Simulation summary

When the Pt-Ag-Mg-Pb compound Pt$_{4}$Ag$_{4}$Mg$_{3}$Pb (Pmm2) is calculated with MACE-MPA-0 (machine-learned potential) (remark: doubtful: the cell and its end members may not have kept one structure), the PtAgPb–PtAgMg mixing energy (Imma endmembers as reference) is -1.263 meV/atom.